Computed values

compound & symmetry & case & functional & result \\
\hline
YNi2GeP & I4mm & As substituting for Ge, 1 in 5 & HSE06 & ΔE_sub -0.36 eV \\
Mo2C & P-31m, #162 & (10-10)-oriented surface, 18.0 Å film & PET-OMAD-S (machine-learned potential) & surface formation energy 3.34 J/m2 \\